Crystal  Space group  System  Method  Result
ordered Hf₀.₅Zr₀.₅PdSn  P4̄m2  2/2 SL  PBEsol  average volume per atom 20.8 Å³/atom
O₂Pt  -  2D slab, 2L, parallel orientation, O eclipsing O  rSCAN  EA 5.56 eV